Calculated properties

WTaS₄, sheet
functional: vdW-DF-cx
electronic DOS in a window of about ±0.2 eV centered on the Fermi energy: 0.421 states/eV per atom

Ag3Cu3SnSb (Pmm2), -1% biaxial strain in the (001) plane
functional: PBEsol
electronic DOS in a window of about ±0.2 eV centered on the Fermi energy: 0.213 states/eV per atom
energy relative to the unstrained structure: 1.516 meV atom⁻¹
mean in-plane stress σ∥ (positive = tensile): -1.493 GPa